Task: estimate the DFT-LDA result for titanium aluminum antimonide (TiAlSb) [#129].
Answer: average volume per atom 18.6 A^3/atom

Q: What does PET-MAD-S 1.6 (machine-learned potential) give for strontium magnesium silicide (SrMgSi4) [#191]?
A: The average volume per atom is 19.5 A^3/atom.

Task: estimate the r²SCAN result for SnPb5SiO8 [#44].
Answer: average volume per atom 19.8 A^3/atom

Q: What does DFT-LDA give for HgCd4Se2Te3 [#160]?
A: The average volume per atom is 30.3 A^3/atom.